Li₅Bi₆ [#71] / r²SCAN / density: 7.68 g/cm³ / decomposition energy ΔE_d (compound minus competing phases): 42 meV atom⁻¹ / cohesive energy: 2.30 eV/atom / density of states at the Fermi level: 0.38 per eV per atom
ScHICl [#36] / HSE06+D3 / magnetization M: 0.00 μ_B/atom